Computed values

| compound | system | method | remark | reverse barrier height, Eb,rev, from products at infinite separation on the surface [eV] |
|---|---|---|---|---|
| the reaction SiH3Cl* → SiH2Cl* + H* on Co/Si-terminated CoSi(100) precovered with 3.2 Me-amd per nm² | 1.56 nm² cell, Me-amd: N,N'-dimethylacetamidinate | rev-vdW-DF2 | this method missed its lab check on clean surfaces' barriers; the layer rearranges into a lower form than its reference; the layer has a lower arrangement that the search missed; the surface itself rearranges; the layer rearranges into a higher form than its reference, and a lower one may exist | 0.81 |
| reaction Mo(CH3C(O)CC(CH3)O)(acac)* → Mo(acac)* + CH3C(O)CC(CH3)O* on Mo(110) precovered with 11.4 O per nm² | 1.75 nm² cell, acac: acetylacetonate | rev-vdW-DF2 | this method missed its lab check on clean surfaces' barriers; the layer has a lower arrangement that the search missed; the layer rearranges into a higher form than its reference, and a lower one may exist; the barrier may be too low, as DFT didn't follow the whole path | 2.88 |
| reaction NH* + O* → OH* + N* on Si-terminated CoSi2(111) precovered with 5.4 SiCl per nm² | surface cell area 1.12 nm² | optB88-vdW//rev-vdW-DF2 | the same calculation in rev-vdW-DF2 missed its lab check on clean surfaces' barriers; the surface itself rearranges; the products may have a lower form, or attract; only an estimate, as no saddle converged; the top lies below the separated reactants or products | -0.18 |
| decomposition of adsorbed HCN to adsorbed CN and adsorbed H on silicon-terminated Mo₃Si(110) with 17.7 preadsorbed silicon atoms per square nanometer | surface cell area 1.35 nm² | r2SCAN+rVV10//rev-vdW-DF2 | the same calculation in rev-vdW-DF2 missed its lab check on clean surfaces' barriers; the surface itself rearranges; the layer rearranges into a lower form than its reference; the search may have missed a lower arrangement of the layer; the saddle is mainly another motion than the bond's breaking | 0.79 |
| the reaction CH3CH2I* → CH2CH2I* + H* on Ru(0001) precovered with 2.5 acac per nm² | 1.59 nm² cell, acac: acetylacetonate | rev-vdW-DF2 | this method missed its lab check on clean surfaces' barriers; an adsorbed state may be short-lived; the barrier may be too high, as the path starts above the reactants' lowest state | 1.11 |
| the reaction SiH2I2* → SiH2I* + I* on Si-terminated NbSi2(10-12) precovered with 16.3 F per nm² | 1.53 nm² cell | optB88-vdW//rev-vdW-DF2 | the same calculation in rev-vdW-DF2 missed its lab check on clean surfaces' barriers; the surface itself rearranges; the layer rearranges into a higher form than its reference, and a lower one may exist; an adsorbed state may be short-lived; the layer has a lower arrangement that the search missed; may include a further rebuilding of the surface; only an estimate, as no saddle converged | 1.54 |
| the reaction SiH2I2* → SiH2I* + I* on Si-terminated tetragonal MoSi2(112) precovered with 14.5 F per nm² | 1.24 nm² cell | r2SCAN+rVV10//rev-vdW-DF2 | the same calculation in rev-vdW-DF2 missed its lab check on clean surfaces' barriers; the surface itself rearranges; the layer rearranges into a higher form than its reference, and a lower one may exist; the layer has a lower arrangement that the search missed; may include a further rebuilding of the surface; only an estimate, as no saddle converged | 5.43 |
| the reaction CuCl* → Cu* + Cl* on Al-terminated θ-CuAl2(001) precovered with 5.5 Cu per nm² | 1.46 nm² cell | r2SCAN+rVV10//rev-vdW-DF2 | the same calculation in rev-vdW-DF2 missed its lab check on clean surfaces' barriers; the surface itself rearranges; an adsorbed state may be short-lived; the layer has a lower arrangement that the search missed; the layer rearranges into a lower form than its reference; a lower path, on which other bonds change too, may exist | 0.52 |